formula  space group  functional  result
Rb2HfBr6  #225  hybrid DFT (HSE06)  calculated band gap 4.42 eV
TiTaN  #123  HISS  density of electronic states g(E) within roughly 0.2 eV on either side of the Fermi level 0.197 states/eV per atom; average band velocity magnitude at EF 5.491 10⁵ m/s